InGa3Te4 (I422) / MACE-MPA-0 (machine-learned potential) (remark: doubtful: the cell and its end members may not have kept one structure) / InTe–GaTe mixing energy (I4/mcm endmembers as reference): -14.50 meV/atom